Simulation summary

formula; system; theory; remark; mean initial-state O 1s binding-energy shift (relative to the same atoms without the defect) [eV]
low-density amorphous structure of InGaZnO4 at 5.24 grams per cubic centimetre; "11 O atoms (those within 4 Å of the defect) at an O vacancy (charge +2; the missing O was bonded to 1 In, 1 Ga and 1 Zn; nearest metals Ga at 2.1 Å, In at 2.4 Å, Zn at 2.4 Å, Zn at 2.8 Å and In at 3.2 Å)"; r2SCAN; "not checked against measurements; a learned potential made the glass; without the cell's charged background, about 0.2 eV higher per unit of positive charge"; 0.17